DFT results

| Compound | Symmetry | experimental value | Functional | Remark | ΔEf [eV/atom] |
|---|---|---|---|---|---|
| strontium hafnium niobium oxide (Sr2HfNbO6) | P4/mmm | - | DFT-PBEsol | - | -3.16 |
| potassium chromium oxide (KCr2O4) | Pnma | - | PBE+U | - | -2.10 |
| wurtzite cadmium oxide | P63mc | CdO (monteponite, Fm-3m): formation enthalpy = -258.2 kJ/mol | MACE-MPA-0 (machine-learned potential) | - | -1.14 |
| MgZnSn2H6 | Amm2 | - | SCAN | doubtful: it includes the strain energy of another functional's geometry | 0.28 |
| intermetallic Mo2Ru5Co | Amm2 | - | MACE-MPA-0 (machine-learned potential) | - | -0.03 |
| intermetallic NbMnIrNi | Pmm2 | - | DFT-PBEsol | - | -0.22 |
| lithium iron niobium oxide (Li3Fe3NbO8) | R-3m | - | DFT-PBE | - | -1.76 |
| cesium gold indium chloride (Cs2AuInCl6) | P4/mmm | - | DFT-PBEsol | - | -1.31 |
| aluminum titanium oxide (AlTiO3) | P3m1 | - | PBE+D3(BJ) | - | -2.83 |
| boron nitride | F-43m | formation enthalpy = -266.1 kJ/mol, or -1.379 eV/atom (cubic (c-BN), 298 K) | MACE-MPA-0 (machine-learned potential) | - | -1.27 |
| intermetallic Cu5CoSn2 | Pmm2 | - | MACE-MPA-0 (machine-learned potential) | - | 0.04 |
| Pb2CO2 | I-4m2 | - | DFT (LDA) | doubtful: it includes the strain energy of another functional's geometry | 0.16 |
| sodium neodymium bismuth antimonide (Na2NdBiSb) | P4/nmm | - | DFT-PBEsol | - | -0.40 |
| Ge3STe2 | I4/mmm | - | DFT (LDA) | - | -0.09 |
| B2 nickel beryllide | - | - | DFT-r2SCAN | - | -0.47 |
| tin titanium oxide (SnTi3O8) | P3m1 | - | RPBE | doubtful: it includes the strain energy of another functional's geometry | -2.49 |
| niobium phosphide | Fm-3m | - | DFT-PBEsol | - | -0.70 |
| palladium platinum nickel germanide (Pd2PtNiGe2) | P-6m2 | - | DFT-PBEsol | - | -0.38 |
| intermetallic CaSn | Cmcm | formation enthalpy = -38 kcal/mol (298 K) | rSCAN | doubtful: it includes the strain energy of another functional's geometry | -0.74 |
| SrMg2Pb | P4/mmm | - | LAK | - | -0.05 |
| WC-type niobium nitride | P-6m2 | NbN (phase not stated): formation enthalpy = -59 kcal/mol (298 K) | DFT (LDA) | - | -1.59 |
| CaGa2Si2O8 | P-3c1 | - | rSCAN | doubtful: it includes the strain energy of another functional's geometry | -2.79 |
| Ir2Ni2GeSi | P3m1 | - | DFT-PBE | - | -0.30 |
| Ba2Zn3As2O2 | I4/mmm | - | DFT-PBE | doubtful: it includes the strain energy of another functional's geometry | -1.27 |